DFT (PBEsol) gives random vacancies on the Si sublattice of PdSi (palladium monosilicide) (#62) (12% of Si sites, equivalent to 6.2 per 100 total lattice sites) (remark: a cell changed shape, which a film might not allow) a root-mean-square displacement of the atoms from their lattice sites of 0.10 Å and a largest principal strain against the perfect crystal at equal volume (in any cell, uncertain by up to 2 points) of 5.5 %.